First-principles data

Calculations on Cs2La2AsS2 (R-3m) with r²SCAN+rVV10 yield a computed band gap of 0.00 eV. Calculations on B<sub>2</sub>Co<sub>5</sub>MnTa<sub>2</sub> (P4/mbm, No. 127) with r2SCAN yield a bulk modulus of 252 GPa.